Q: What does HSE06 hybrid DFT give for C on O's site next to interstitial H in monoclinic HfO2 in P21/c (on the O site with 4 Hf neighbours at a mean 2.20 Å, net spin 1 μB at charge 0 and 0 μB at charge -1, in a metastable form at charge 0) (remark: one charge is never the lowest (negative U); such values missed their lab check)?
A: The emission width at 0 K (electron capture at charge 0) is 0.52 eV.